DFT results

amorphous indium gallium zinc oxide with an atomic ratio of In:Ga:Zn = 1:1:4, Zn atom (bonded to 4 O; 2.78 Å from the defect) at interstitial H (charge -1; as a hydroxyl; nearest metals Zn at 2.5 Å, Zn at 2.7 Å, Zn at 2.8 Å, Zn at 2.8 Å and Ga at 3.0 Å) | HSE06 on r²SCAN geometries (remark: such values missed their lab check; a learned potential made the glass; metals trap two of the electrons, and in HSE06 such forms are almost never as stable as charge +1; the sign means little, as η is near 1) | ⁶⁷Zn quadrupole coupling constant (C_Q) -21.0 MHz